Calculated properties

the aqueous cleavage of the Sc-O bond of ScCl2(H2O)-OSc(OH)2(H2O) (a cluster model of Sc2O3) by HF, 3 further explicit waters, etchant at 1 mol/L, a path on which the metal first binds the new group by LC-ωPBE-D3(BJ)/SMD//B3LYP-D4 (remark: this method missed its lab check; the metal has fewer neighbors than in many solids, so may react far more easily than its film; the metal may hold too few waters; ωB97M-V's barriers on metals are below measured ones; forms with a further bridge, which can be much lower, were left out) => activation free energy at 25 °C (largest rise from the reactants or any earlier minimum) 55.3 kJ mol⁻¹, lg(k/s⁻¹) per bond from Eyring theory at 25 °C and c(etchant) = 1 mol/L 3.1
Si–O bond-breaking reaction of SiF3-OHf(OH)3 (a molecular model of hafnium silicate) with HF and H3O⁺ acting together in water, 1 M pre-complexed etchant, +3 explicit H2O, associative route by r2SCAN-D4/SMD//B3LYP-D4 (remark: this method missed its lab check; the metal has fewer neighbors than in many solids, so may react far more easily than its film; the metal may hold too few waters; forms with a further bridge, which can be much lower, were left out) => activation free energy at 25 °C (largest rise from the reactants or any earlier minimum) 38.7 kJ mol⁻¹, log10 of the Eyring rate constant per bond (s⁻¹) at 25 °C and 1 M preassociated etchant 6.0
the aqueous cleavage of the Sn-O bond of Sn(CH3)(OH)2-OSn(OH)2CH3 (a cluster model of a tin-oxo resist) by F⁻, 3 further explicit waters, etchant at 1 mol/L, a path on which the metal first binds the new group by ωB97M-V/SMD//B3LYP-D4 (remark: this method missed its lab check; the metal has fewer neighbors than in many solids, so may react far more easily than its film; the metal may hold too few waters; ωB97M-V's barriers on metals are below measured ones; forms with a further bridge, which can be much lower, were left out) => activation free energy at 25 °C (largest rise from the reactants or any earlier minimum) 28.1 kJ mol⁻¹, lg(k/s⁻¹) per bond from Eyring theory at 25 °C and c(etchant) = 1 mol/L 7.9
reaction in which H2O2 in water oxidizes the zinc–selenium bond of the ZnSe model cluster Zn(OH)(H2O)2-SeH, 1 M etchant, 3 extra explicit solvent waters, competing path to the lowest found, oxidation in multiple steps by PBE0-D3(BJ)/SMD//B3LYP-D4 (remark: this method missed its lab check; rough, as a constrained structure stands in for a saddle; the metal has fewer neighbors than in many solids, so may react far more easily than its film; the metal may hold too few waters; ωB97M-V's barriers on metals are below measured ones) => activation free energy at 25 °C (largest rise from the reactants or any earlier minimum) 96.3 kJ mol⁻¹
reaction of water with SiF3–CH2Si(OH)3 (model compound for SiC or SiCO) that cleaves the Si–C linkage in aqueous solution, associative reaction in pure water with 3 more waters included explicitly by LC-ωPBE-D3(BJ)/SMD//B3LYP-D4 (remark: this method missed its lab check) => activation free energy at 25 °C (largest rise from the reactants or any earlier minimum) 154.4 kJ mol⁻¹, common logarithm of the transition-state theory (TST) rate per bond per second in pure water at 25 °C -14.3
the aqueous cleavage of the Si-Si bond of Si(SiH3)(OH)2-SiH3 (a cluster model of silicon) by water, 1 further explicit water, in pure water, an alternative to the lowest path found, direct path with no adduct by r2SCAN-D4/SMD//B3LYP-D4 (remark: this method missed its lab check) => activation free energy at 25 °C (largest rise from the reactants or any earlier minimum) 111.3 kJ mol⁻¹
aqueous oxidation of the Ge-Si bond in Ge(OH)3-SiH3, a cluster model of SiGe, by peracetic acid with HF, nonconcerted oxidation, 3 additional explicit H₂O, 1 M preformed etchant complex by PBE0-D3(BJ)/SMD//B3LYP-D4 (remark: this method missed its lab check; ωB97M-V's barriers for Ge and SiGe are far above those from measured etch rates) => Δ‡G at 25 °C (greatest increase from the reactants or any preceding local minimum, counting those off the path) 63.0 kJ mol⁻¹, log10 of the Eyring rate constant per bond (s⁻¹) at 25 °C and 1 M preassociated etchant 1.8
aqueous cleavage of the Ga-O bond of Ga(OH)2(H2O)-OIn(OH)2(H2O) (a cluster model of an oxide of In, Ga, Zn or Sn, such as IGZO or ITO) by HF with H3O⁺, explicit solvation by 3 extra waters, 1 molar etchant in preassociated form, bond from metal to entering group formed first by PBE0-D3(BJ)/SMD//B3LYP-D4 (remark: this method missed its lab check; the metal has fewer neighbors than in many solids, so may react far more easily than its film; the metal may hold too few waters; ωB97M-V's barriers on metals are below measured ones; forms with a further bridge, which can be much lower, were left out) => activation free energy at 25 °C (largest rise from the reactants or any earlier minimum) 35.0 kJ mol⁻¹, log10 of the Eyring rate constant per bond (s⁻¹) at 25 °C and 1 M preassociated etchant 6.7
the aqueous cleavage of the Si-H bond of SiH2(NH2)-H (a cluster model of hydrogen-rich nitride or polysilazane) by HF2⁻, 3 further explicit waters, etchant at 1 mol/L, an alternative to the lowest path found, associative path by ωB97M-V/SMD//B3LYP-D4 (remark: this method missed its lab check) => activation free energy at 25 °C (largest rise from the reactants or any earlier minimum) 70.9 kJ mol⁻¹
cleavage of the Al–N bond by H3PO4 in water for the Al(OH)2(H2O)-NH2 cluster model of AlN, 3 additional explicit waters, etchant concentration 1 mol L⁻¹, via initial coordination of the entering ligand to the metal, not the lowest route located by r2SCAN-D4/SMD//B3LYP-D4 (remark: this method missed its lab check; the metal has fewer neighbors than in many solids, so may react far more easily than its film; the metal may hold too few waters; ωB97M-V's barriers on metals are below measured ones) => activation free energy at 25 °C (largest rise from the reactants or any earlier minimum) 41.3 kJ mol⁻¹
wet-etch step in which aqueous OH⁻ and N(CH3)4⁺ together break the Si-N bond of the SiCN model Si(CH3)(OH)2-NHSiH3, 1 M pre-complexed etchant, +3 explicit H2O, associative route by PBE0-D3(BJ)/SMD//B3LYP-D4 (remark: this method missed its lab check; ωB97M-V's Si-N barriers are far below those from measured etch rates) => activation free energy at 25 °C (largest rise from the reactants or any earlier minimum) 73.1 kJ mol⁻¹, log10 of the Eyring rate constant per bond (s⁻¹) at 25 °C and 1 M preassociated etchant 0.0
the aqueous cleavage of the Si-O bond of Si(OSiH3)F2-OSiH3 (a cluster model of SiO2) by acid hydrolysis with H3O⁺, 6 further explicit waters, etchant at 1 mol/L, associative path by ωB97M-V/C-PCM//B3LYP-D4 (remark: this method missed its lab check; probably too high, as the hydronium must stay beside the bond) => activation free energy at 25 °C (largest rise from the reactants or any earlier minimum) 72.8 kJ mol⁻¹, lg(k/s⁻¹) per bond from Eyring theory at 25 °C and c(etchant) = 1 mol/L 0.0
Ge–H bond cleavage by F⁻ in the germanium cluster model GeH(GeH3)F–H in aqueous solution, 3 additional explicit H₂O, etchant at 1 mol L⁻¹, alternative pathway (direct, no adduct) rather than the lowest found by PBE0-D3(BJ)/SMD//B3LYP-D4 (remark: this method missed its lab check; ωB97M-V's barriers for Ge and SiGe are far above those from measured etch rates) => activation free energy at 25 °C (largest rise from the reactants or any earlier minimum) 163.7 kJ mol⁻¹
the aqueous cleavage of the B-O bond of B(OH)2-OSi(OH)3 (a cluster model of borosilicate glass) by H3PO4, no further explicit waters, etchant at 1 mol/L, associative path by DLPNO-CCSD(T)/CBS//B3LYP-D4 plus ωB97M-V/SMD solvation (remark: this method missed its lab check) => activation free energy at 25 °C (largest rise from the reactants or any earlier minimum) 58.9 kJ mol⁻¹, lg(k/s⁻¹) per bond from Eyring theory at 25 °C and c(etchant) = 1 mol/L 2.5
aqueous-phase germanium–silicon bond oxidation of Ge(SiH3)3-SiH3 (a model cluster for SiGe) with H2O2 as the oxidant and F⁻ present, 3 further explicit waters, etchant at 1 mol/L, its parts already together, a second alternative to the lowest path found, multistep oxidation by LC-ωPBE-D3(BJ)/SMD//B3LYP-D4 (remark: this method missed its lab check; ωB97M-V's barriers for Ge and SiGe are far above those from measured etch rates) => activation free energy at 25 °C (largest rise from the reactants or any earlier minimum) 113.7 kJ mol⁻¹
aqueous cleavage of the Si-O bond of SiF3-OSi(OH)3 (a cluster model of SiO2) by water (helped by acetic acid), associative attack at 1 molar etchant, with 3 more water molecules included explicitly by r2SCAN-D4/SMD//B3LYP-D4 (remark: this method missed its lab check; a lower path may exist) => activation free energy at 25 °C (largest rise from the reactants or any earlier minimum) 30.9 kJ mol⁻¹, lg(k/s⁻¹) per bond from Eyring theory at 25 °C and c(etchant) = 1 mol/L 7.4
cleavage of the Ge–Si bond by HF in water for the Ge(SiH3)(OH)2-SiH3 cluster model of SiGe, 6 additional explicit H₂O, etchant at 1 mol L⁻¹, alternative pathway (direct, no adduct) rather than the lowest found by PBE0-D3(BJ)/SMD//B3LYP-D4 (remark: this method missed its lab check; ωB97M-V's barriers for Ge and SiGe are far above those from measured etch rates) => activation free energy at 25 °C (largest rise from the reactants or any earlier minimum) 146.0 kJ mol⁻¹
wet-etch step in which aqueous HF2⁻ and NH4⁺ together break the Si-Ge bond of the SiGe model SiH(GeH3)2-GeH3, with 3 extra waters treated explicitly, 1 mol L⁻¹ preassembled etchant, via an associative path other than the lowest path identified by LC-ωPBE-D3(BJ)/SMD//B3LYP-D4 (remark: this method missed its lab check; ωB97M-V's barriers for Ge and SiGe are far above those from measured etch rates) => activation free energy at 25 °C (largest rise from the reactants or any earlier minimum) 115.2 kJ mol⁻¹
oxidative attack by aqueous H2SO5 on the Ge–H bond of the Ge model cluster Ge(GeH3)3-H, 3 extra explicit H2O, preassociated etchant at 1 mol/L, concerted oxidation by LC-ωPBE-D3(BJ)/SMD//B3LYP-D4 (remark: this method missed its lab check; B3LYP-D4 and ωB97M-V disagree, so the saddle may be misplaced; ωB97M-V's barriers for Ge and SiGe are far above those from measured etch rates) => activation free energy at 25 °C (largest rise from the reactants or any earlier minimum) 126.0 kJ mol⁻¹, log10 of the Eyring rate constant per bond (s⁻¹) at 25 °C and 1 M preassociated etchant -9.3
Si(SiH3)F2-H + F⁻ + NH4⁺ (aq), Si-H bond cleavage (Si cluster), with 3 extra waters treated explicitly, 1 mol L⁻¹ preassembled etchant, via an associative path other than the lowest path identified by DLPNO-CCSD(T)/CBS//B3LYP-D4 plus ωB97M-V/SMD solvation (remark: this method missed its lab check; rough, as a constrained structure stands in for a saddle) => activation free energy at 25 °C (largest rise from the reactants or any earlier minimum) 88.7 kJ mol⁻¹
aqueous-phase oxidation of SiF2-Si at its Si-Si bond (edge site, H-passivated Si10 cluster, (100) model) by H2O2 with HCl, microsolvated with 3 more H2O, 1 mol/L etchant, pre-formed etchant complex, alternative route, oxidation in a single step by ωB97M-V/SMD//B3LYP-D4 (remark: this method missed its lab check) => activation free energy at 25 °C (largest rise from the reactants or any earlier minimum) 80.2 kJ mol⁻¹
H3PO4-induced rupture of the Si-O linkage in the Si(CH2CH2CF3)(OH)2-OSiH3 cluster (a model of a low-k film or a silane monolayer) in aqueous solution, with 3 extra explicit water molecules and 1 M etchant, via an associative route other than the lowest route identified by ωB97M-V/C-PCM//B3LYP-D4 (remark: this method missed its lab check) => activation free energy at 25 °C (largest rise from the reactants or any earlier minimum) 82.8 kJ mol⁻¹
Si-C bond breaking by aqueous F⁻ etchant on SiC or SiCO (both represented by the SiF3-CH2CH2SiH3 cluster), with 3 extra explicit water molecules and 1 M etchant, via an associative route other than the lowest route identified by ωB97M-V/SMD//B3LYP-D4 (remark: this method missed its lab check) => activation free energy at 25 °C (largest rise from the reactants or any earlier minimum) 136.4 kJ mol⁻¹
aqueous-phase reaction of HF with SiH(SiH3)2-SiH3 (Si cluster model) that breaks the Si-Si bond, with 6 extra explicit water molecules and 1 M etchant, via an associative route other than the lowest route identified by ωB97M-V/SMD//B3LYP-D4 (remark: this method missed its lab check) => activation free energy at 25 °C (largest rise from the reactants or any earlier minimum) 119.0 kJ mol⁻¹
the aqueous cleavage of the Si-N bond of Si(NH2)2F-NHSiH3 (a cluster model of silicon nitride) by HF2⁻ with NH4⁺, 3 further explicit waters, etchant at 1 mol/L, its parts already together, an alternative to the lowest path found, associative path by ωB97M-V/SMD//B3LYP-D4 (remark: this method missed its lab check; ωB97M-V's Si-N barriers are far below those from measured etch rates) => activation free energy at 25 °C (largest rise from the reactants or any earlier minimum) 57.4 kJ mol⁻¹
the aqueous cleavage of the Si-O bond of SiF3-OAl(OH)3⁻ (a cluster model of a silicate of Al) by HF2⁻, 3 further explicit waters, etchant at 1 mol/L, an alternative to the lowest path found, associative path by r2SCAN-D4/SMD//B3LYP-D4 (remark: this method missed its lab check; continuum solvation is poor at so high a charge; the metal has fewer neighbors than in many solids, so may react far more easily than its film; the metal may hold too few waters; forms with a further bridge, which can be much lower, were left out) => activation free energy at 25 °C (largest rise from the reactants or any earlier minimum) 49.8 kJ mol⁻¹
cleavage of the Y–O bond by HCl in water for the YF2(H2O)-OY(OH)2(H2O) cluster model of Y2O3, 3 extra explicit H2O, [etchant] = 1 M (pre-associated), not the lowest path found, metal first coordinates the incoming group by ωB97M-V/SMD//B3LYP-D4 (remark: this method missed its lab check; the metal has fewer neighbors than in many solids, so may react far more easily than its film; the metal may hold too few waters; ωB97M-V's barriers on metals are below measured ones; forms with a further bridge, which can be much lower, were left out) => activation free energy at 25 °C (largest rise from the reactants or any earlier minimum) 59.9 kJ mol⁻¹
Zn(OH)(H2O)2-OIn(OH)2(H2O) + HF2⁻ reaction in water (Zn-O cleavage, cluster model of In, Ga, Zn or Sn oxide, e.g. IGZO, ITO), 3 additional explicit waters, etchant concentration 1 mol L⁻¹, via initial coordination of the entering ligand to the metal, not the lowest route located by ωB97M-V/SMD//B3LYP-D4 (remark: this method missed its lab check; the metal has fewer neighbors than in many solids, so may react far more easily than its film; the metal may hold too few waters; ωB97M-V's barriers on metals are below measured ones; forms with a further bridge, which can be much lower, were left out) => activation free energy at 25 °C (largest rise from the reactants or any earlier minimum) 35.5 kJ mol⁻¹
the aqueous cleavage of the Si-N bond of Si(NH2)(OH)2-NHSiH3 (a cluster model of silicon nitride) by HO2⁻ (keeping its O-O bond), 3 further explicit waters, etchant at 1 mol/L, associative path by PBE0-D3(BJ)/SMD//B3LYP-D4 (remark: this method missed its lab check; a deeper minimum may come first, from which it would be higher; ωB97M-V's Si-N barriers are far below those from measured etch rates) => activation free energy at 25 °C (largest rise from the reactants or any earlier minimum) 41.3 kJ mol⁻¹, lg(k/s⁻¹) per bond from Eyring theory at 25 °C and c(etchant) = 1 mol/L 5.6
the aqueous cleavage of the Ge-N bond of GeF3-NH2 (a cluster model of the oxidised surface of a nitride of Ge) by OH⁻, 3 further explicit waters, etchant at 1 mol/L, an alternative to the lowest path found, associative path by PBE0-D3(BJ)/SMD//B3LYP-D4 (remark: this method missed its lab check) => activation free energy at 25 °C (largest rise from the reactants or any earlier minimum) 46.7 kJ mol⁻¹
the aqueous cleavage of the Ga-O bond of Ga(OH)2(H2O)-OIn(OH)2(H2O) (a cluster model of an oxide of In, Ga, Zn or Sn, such as IGZO or ITO) by oxalic acid, 3 further explicit waters, etchant at 1 mol/L, a path on which the metal first binds the new group by ωB97M-V/SMD//B3LYP-D4 (remark: this method missed its lab check; the metal has fewer neighbors than in many solids, so may react far more easily than its film; the metal may hold too few waters; ωB97M-V's barriers on metals are below measured ones; forms with a further bridge, which can be much lower, were left out) => activation free energy at 25 °C (largest rise from the reactants or any earlier minimum) 54.5 kJ mol⁻¹, lg(k/s⁻¹) per bond from Eyring theory at 25 °C and c(etchant) = 1 mol/L 3.2
water-induced Sc–O bond scission in aqueous Sc(OH)F(H2O)-OSc(OH)2(H2O) (a molecular model of Sc2O3), model with 3 extra explicit waters, bond hydrolysis in pure water by PBE0-D3(BJ)/SMD//B3LYP-D4 (remark: this method missed its lab check; the metal has fewer neighbors than in many solids, so may react far more easily than its film; the metal may hold too few waters; ωB97M-V's barriers on metals are below measured ones; forms with a further bridge, which can be much lower, were left out) => activation free energy at 25 °C (largest rise from the reactants or any earlier minimum) 32.8 kJ mol⁻¹, common logarithm of the transition-state theory (TST) rate per bond per second in pure water at 25 °C 7.0